Computed values

triclinic La31YCTe23 (1-11) [P1] / r2SCAN+rVV10 / surface energy 0.91 J/m2
monoclinic Rb2Cu2ThS4 (20-1) [C2/m] / r²SCAN / surface energy 0.31 J/m2